Crystal	System	Functional	Remark	Result
bare TiN(100)	ordered monolayer of the alcohol C4H10O (R-OH → RO* + ½ H2, R = butyl), 3.74 molecules per nm², 1 per cell	rev-vdW-DF2	this kind of calculation missed its lab check	monolayer thickness (top atom of the uncoated surface to top atom of the molecules, excluding H) 4.4 Å
Ga-Zn-O in the amorphous phase (Ga:Zn at. ratio 1:5)	Zn atom (bonded to 4 O; 3.46 Å from the defect) at an O vacancy holding one H (charge -1; as H on metal; the missing O was bonded to 2 Ga and 1 Zn; nearest metals Ga at 1.4 Å, Ga at 1.6 Å, Zn at 1.7 Å, Zn at 3.2 Å and Zn at 3.3 Å)	r2SCAN meta-GGA	not checked against measurements; a learned potential made the glass; it may ionize in a larger cell; metals trap two of the electrons, and in HSE06 such forms are almost never as stable as charge +1; without the cell's charged background, about 0.2 eV higher per unit of positive charge; with the core hole its sign may differ	Zn 1s binding energy shift without final-state effects, relative to the Zn average in the defect-free film 0.01 eV; initial-state ΔBE(Zn 1s) vs. the same atom without the defect -0.18 eV